DFT results

OsAsP (P2/m) by r2SCAN+rVV10 -> bulk elastic modulus 204 GPa
ordered CdSe$_{0.2}$S$_{0.8}$ (R3m) by r2SCAN+rVV10 -> bulk elastic modulus 61 GPa
NbVC (P3m1) by r²SCAN -> bulk elastic modulus 228 GPa
TlGdW2O8 (C2/c) by r2SCAN+U -> bulk elastic modulus 104 GPa
PrCu2Si2 (I4/mmm, No. 139) by r2SCAN+rVV10 -> bulk elastic modulus 121 GPa
CaPtF$_6$ (R-3) by r2SCAN+rVV10 -> bulk elastic modulus 31 GPa
C15 TaV$_2$ by r2SCAN+rVV10 -> bulk elastic modulus 212 GPa [experiment: bulk modulus 194 GPa (C15, 298 K)]
Cu$_2$BeGeSe$_4$ (I-4) by r²SCAN -> bulk elastic modulus 72 GPa